Formula  Space group  Case  measured  Theory  Remark  Result
15R-SZn  R3m  -  a = 3.82, c = 46.8 Å (15R, hexagonal axes); SZn (phase not stated): density 4.08 g/cm³  r²SCAN  -  lattice constant a 3.806 angstrom; cell length c 46.79 angstrom; density ρ 4.136 g/cm³; average nearest-neighbor distance 2.333 angstrom
SSeSn2  R-3m  -  -  DFT-LDA  -  formation enthalpy -0.48 eV per atom
In2N3Sc  P-3m1  -  -  GGA-PBEsol  doubtful  ε(0) 40.1
Sr3YSi4  Cm  -  -  GGA-PBEsol  -  formation enthalpy -0.55 eV per atom
H2S3SeY2  Pm  uniaxial strain ∥ [010]: -1.5%  -  r2SCAN+D3(BJ)  -  computed smallest direct gap 2.569 eV
ClO4Sb2Sc  P4/mmm  -  -  r²SCAN  -  density ρ 5.487 g/cm³; average nearest-neighbor distance 2.288 angstrom; lattice constant a 3.681 angstrom; cell length c 8.664 angstrom; mean distance between the scandium site and the 8 closest atoms 2.250 angstrom
BiFeB2O6  R-3  -  -  GGA-PBEsol  not the ground state  mean atomic volume 10.8 Å³ per atom
O1-NiO2  P-3m1  uniaxial strain ∥ [1-100]: +0.8%  -  rVV10  doubtful: it relaxed to a cell whose proportions differ from the given one's by over 8%  lowest zone-center optical phonon frequency (negative if imaginary) 466.5 cm⁻¹